Simulation summary

Mg6Ga2N (Fm-3m), (111) surface, 19.8 Å film / PBEsol / work function φ: 3.9 eV
AuAsO4 (I-4) / LDA / hole effective mass (harmonic mean over directions): 3.673 m0
Sr₄Bi₂S (I4/mmm) / r2SCAN+SOC / cell volume per atom: 38 A^3/atom
Cu2CdSnTe4 (I-42m), W substituting for Cd, 1 in 4 / LDA (remark: doubtful) / total magnetization of the cell: 0.199 Bohr magnetons / largest local spin magnetic moment μ_spin: 0.098 Bohr magnetons
Ti₆Bi₂N, (0001)-oriented slab, ~14 Å thick, indexed on the ordered crystal's axes / PBEsol+DMFT / largest screened d-shell local moment in the paramagnetic phase: 0.432 Bohr magnetons / largest instantaneous d-electron local moment: 1.717 Bohr magnetons / quasi-particle mass in units of the bare band mass: 1.381
Cd₂Zn₃S₄Se (Imm2) / PET-OMat-S (machine-learned potential) / formation energy from the elements: -0.7 eV per atom
Ca₂Ni₄AlSi₃ (P4̄m2) / HSE06 / near-Fermi-level density of states (DOS, window half-width ≈ 0.4 eV): 0.470 states/eV per atom
BaH₂At (Cm), V_Ba× (site 1 of 2), 32-atom supercell / HSE06 (remark: doubtful: it relaxed to a cell whose proportions differ from the given one's by over 8%) / theoretical maximum gap around the Fermi energy: 4.030 eV / theoretical HOMO-LUMO gap: 0.000 eV